When ordered Na0.5Li0.5C in No. 15 ((001) in-plane biaxial strain of +1.5%, no out-of-plane cell relaxation) is calculated with GGA-PBEsol, the calculated electronic band gap is 3.37 eV.

We ran GGA-PBEsol on a sheet of GeSb2Te4 and found that its IP is 4.83 eV.

When ScHg2SbO6 in No. 225 is calculated with GGA-PBE (remark: doubtful), the average DOS within approximately ±0.2 eV of the Fermi level is 0.220 states/eV per atom.

When NiAs-type nickel bismuthide in No. 194 is calculated with r2SCAN meta-GGA (remark: without LO-TO splitting), the highest phonon wavenumber at q = 0 (without LO–TO splitting) is 209 cm⁻¹.